formula; symmetry; case; method; remark; result
ordered BeGeP0.5Sb0.5As; C2, #5; -; GAM; -; "hole conductivity effective mass (directional harmonic mean) 0.151 m0; isotropic shear modulus μ (Hill approximation) 50.70 GPa; isotropic Young's modulus in the Voigt–Reuss–Hill (VRH) scheme 119.1 GPa; Γ-point frequency of the computational cell's topmost phonon branch 531.5 1/cm; VRH Poisson's ratio 0.174; longitudinal wave velocity of the polycrystalline aggregate 5.333 km/s"
Au2NiZn; P4/mmm, #123; neutral N in an interstitial position (N(i)), simulation box of 32 atoms; r2SCAN; -; maximum host-atom displacement Δr_max 0.501 angstrom
MnO4Pd; -; N at the O position (N(O)) (next to 2 Mn and 1 Pd) in a sheet, on 1 of 24 sublattice sites; PBEsol; "not the ground state; doubtful"; ionization potential (IP) 7.4 eV
AlMo2O8Tl; P-3m1, #164; neutral Ar in an interstitial position (Ar(i)), 36-atom cell, μ_i = μ_i(pure element); HSE06; doubtful: it includes the strain energy of another functional's geometry; ΔE_f 1.2 eV
ordered Ba0.5Sr0.5Ir; Pmc21, #26; -; PET-OMat-S (machine-learned potential); -; volume 30 Å3/atom
(010) Cl2CsFHg surface; P21/m, #11; slab thickness = 6.7 Å; HSE06; doubtful: the cells may differ in a second way, such as a distortion that only some of them made, so their differences needn't come from the stated change; ionization potential (IP) 7.0 eV
Al4Ni3Ti; I4/mmm, #139; -; PBEsol; without LO-TO splitting; maximum zone-center phonon frequency (no LO-TO splitting) 401 1/cm
Sc6SnZn5; Cmmm, #65; -; PET-MAD-S 1.6 (machine-learned potential); -; compression modulus 73 GPa
(110) AgZn4 surface; I4/m, #87; slab thickness = 4.3 Å; r2SCAN; doubtful; N(E) within ~0.2 eV of E_F 0.380 states/eV per atom
(10-10) Co3FeNi8 surface; P-31m, #162; slab thickness = 3.7 Å; r2SCAN; -; "N(E) within ~0.2 eV of E_F 0.909 states/eV per atom; near-E_F spin polarization -69.15 %; maximum site-projected spin moment 3.057 Bohr magnetons"
Br6Cs2KMo; Fm-3m, #225; -; LDA; -; volume 32 Å3/atom
C3Ta2Ti2; P-1, #2; -; HSE06; -; volume 12 Å3/atom